According to PET-MAD-S 1.6 (machine-learned potential), Ru5MoSi4 [No. 123] has a C44 of 111.4 GPa, a Poisson's ratio (Voigt–Reuss–Hill average) of 0.281, a speed of sound (longitudinal, polycrystalline) of 6.538 km s⁻¹, a transverse wave speed c_T in a polycrystalline solid of 3.609 km s⁻¹ and a θ_D from elastic constants of 511.9 K. According to PET-MAD-S 1.6 (machine-learned potential), PdRaBr6 [No. 166] has a C44 of 14.10 GPa, a Poisson's ratio (Voigt–Reuss–Hill average) of 0.279, a speed of sound (longitudinal, polycrystalline) of 2.551 km s⁻¹, a transverse wave speed c_T in a polycrystalline solid of 1.413 km s⁻¹ and a θ_D from elastic constants of 147.4 K. According to PET-MAD-S 1.6 (machine-learned potential), Hg3SSe2 [No. 157] has a C44 of 10.68 GPa, a Poisson's ratio (Voigt–Reuss–Hill average) of 0.377, a speed of sound (longitudinal, polycrystalline) of 2.938 km s⁻¹, a transverse wave speed c_T in a polycrystalline solid of 1.304 km s⁻¹ and a θ_D from elastic constants of 143.3 K. At the DFT (PBEsol) level, SnCs2Br4I2 [No. 139] shows a C44 of 7.51 GPa, a Poisson's ratio (Voigt–Reuss–Hill average) of 0.282, a speed of sound (longitudinal, polycrystalline) of 1.987 km s⁻¹, a transverse wave speed c_T in a polycrystalline solid of 1.094 km s⁻¹ and a θ_D from elastic constants of 108.1 K.